First-principles data

formula & system & functional & remark & result \\
\hline
sellaite (magnesium difluoride) & substitutional N on the F site (NF) & HSE & - & d$_{NN}$(N–Mg) at q = -1 1.94 Å; off-centre displacement of the N atom at charge -1 0.06 Å; d$_{NN}$(N–Mg) at q = -2 1.93 Å; off-centre displacement of the N atom at charge -2 0.56 Å \\
rock-salt magnesium monoxide & interstitial N atom (N$_{i}$) & r²SCAN & the guest may have taken a host atom's site & d$_{NN}$(N–Mg) at q = -3 1.96 Å \\